near-interfacial H_i defect in an a-ZrO2/a-Al2O3 stack, 3.3 Å into the amorphous ZrO2 from interface 1, bonded to 1 O at charge +1, bonded to 2 Zr at charge -1 by TASK (remark: one site in one model; a metastable level in HSE06; the same calculation in HSE06 missed its lab check) → 0/-1 CTL referenced to the VBM of amorphous ZrO2 1.19 eV